Simulation summary

## Fe$_{7}$Sn in I4/mmm, #139
BEEF-vdW results
net moment: 2.09 μB/atom

## ordered Mg$_{0.5}$Zn$_{0.5}$Se in R3m, #160, +0.8% biaxial strain in the (10-10) plane
DFT (LDA) results
calculated band gap: 1.50 eV